Calculated properties

amorphous In-Ga-Zn oxide (In:Ga:Zn = 1:4:1), O atom (bonded to 2 Ga; to 1 In and 2 Ga without the defect; 3.74 Å from the defect) at interstitial H (charge -1; as a hydroxyl; nearest metals Ga at 2.4 Å, Ga at 2.5 Å, In at 2.5 Å, Ga at 3.3 Å and Ga at 3.5 Å) / LAK on r2SCAN geometries (remark: such values missed their lab check; a learned potential made the glass; the structure isn't a minimum in HSE06; metals trap two of the electrons, and in HSE06 such forms are almost never as stable as charge +1; includes a lasting rearrangement of the glass; the sign means little, as η is near 1) / quadrupole coupling C_Q of ¹⁷O: 4.58 MHz
amorphous In-Ga-Zn-O (In:Ga:Zn = 5:1:3), O atom (bonded to 3 In and 1 Ga; 3.04 Å from the defect) at an O vacancy holding two H (charge +2; as one H on metal and a hydroxyl; the missing O was bonded to 2 In and 2 Zn; nearest metals In at 1.9 Å, Zn at 2.1 Å, Zn at 2.2 Å, In at 2.6 Å and Zn at 3.7 Å) / r2SCAN meta-GGA (remark: such values missed their lab check; a learned potential made the glass) / quadrupole coupling C_Q of ¹⁷O: -1.53 MHz / field-gradient asymmetry η: 0.74
amorphous In-Zn mixed oxide with a molar In-to-Zn ratio of 5:1, O atom (bonded to 4 In at 2.13 to 2.23 Å) (the lower in coupling of 2 such), pristine, quenched model 3 / HSE06 on r2SCAN geometries (remark: such values missed their lab check; a learned potential made the glass; the sign means little, as η is near 1) / quadrupole coupling C_Q of ¹⁷O: -1.92 MHz
CO adsorbed on η2-CuAl(001) terminated by Al and Cu (axes b < c < a) / rev-vdW-DF2 (remark: this method missed its lab check on binding energies) / harmonic free energy of adsorption at 10 Pa (200 °C): 0.33 eV / harmonic free energy of adsorption at 10 Pa (300 °C): 0.55 eV / harmonic free energy of adsorption at 10 Pa (400 °C): 0.76 eV